a-InGaZnO (In:Ga:Zn = 1:3:2), 24 Zn atoms, no defects, quench #4 by r²SCAN (remark: not checked against measurements; a learned potential made the glass) => σ of the initial-state Zn 1s CLS over atoms 0.26 eV, most negative initial-state Zn 1s XPS chemical shift from the mean binding energy -0.38 eV, max. initial-state Zn 1s BE shift (vs. the mean of these Zn atoms) 0.48 eV
a-InGaZnO4 (cooling rate 270 K/ps), 24 Zn atoms, no defects, quench #2 by r²SCAN (remark: not checked against measurements; a learned potential made the glass) => σ of the initial-state Zn 1s CLS over atoms 0.33 eV, most negative initial-state Zn 1s XPS chemical shift from the mean binding energy -0.62 eV, max. initial-state Zn 1s BE shift (vs. the mean of these Zn atoms) 0.81 eV